Calculated properties

- K2PtSe2 in Cmc21: r²SCAN (remark: without LO-TO splitting) maximum zone-center phonon frequency (no LO-TO splitting) 217 cm-1
- ScTiS in P4/nmm: WC computed energy gap 0.00 eV
- BaSrLu₂Se₆ in Cm: GGA-PBEsol electron effective mass m* 1.05 m_e
- CsRb3I8 in Cm: r²SCAN lowest q = 0 optical phonon frequency ν_opt (minus sign if imaginary) 13.95 cm-1, average ε_∞ 4.332, polarization-averaged long-wavelength refractive index 2.081
- Ta₂TiRh₉ in P3̄m1: PET-OMat-S (machine-learned potential) lowest q = 0 optical phonon frequency ν_opt (minus sign if imaginary) 96.97 cm-1
- Pd₃ZnO₆ in Cmmm: HSE computed energy gap 1.09 eV
- Ti₂MoAu in Fm3̄m: MACE-MPA-0 (machine-learned potential) bulk modulus B 191 GPa
- Cu7AgO4 in C2/m: r²SCAN average volume per atom 13.7 Å^3/atom
- ZrPtRuZn in F4̄3m: optB88-vdW (remark: doubtful: it includes the strain energy of another functional's geometry) ΔE_f -0.65 eV per atom
- SrLaAuSTe₂ in Cmcm, (001) biaxial strain, ε = +0.8%: r²SCAN average volume per atom 29.8 Å^3/atom
- Zn3S2Se in R3m, +1.5% biaxial strain in the (0001) plane: r²SCAN out-of-plane strain normal to (0001) -0.871 %
- Zr2BiSb in R3m, -1.5% uniaxial strain along [0001]: DFT-LDA density of electronic states g(E) within roughly 0.2 eV on either side of the Fermi level 0.319 states/eV per atom, average Fermi velocity 2.988 10⁵ m/s